| Formula | Space group | Case | Theory | Result |
|---|---|---|---|---|
| Au₆InSn₂ | C2/m, monoclinic | under +1.5% shear between [100] and [010] | PBEsol | electronic density of states near the Fermi level (within about 0.2 eV) 0.354 states/eV per atom; ΔE vs. the undeformed cell 0.368 meV per atom; τ 0.387 GPa |
| UNiP2 | P4/nmm | +0.5% biaxial strain in the (001) plane | PBEsol+SOC | electronic density of states near the Fermi level (within about 0.2 eV) 1.343 states/eV per atom; largest local spin magnetic moment μ_spin 0.872 μB; maximum absolute m_orb over all atomic sites 1.165 μB |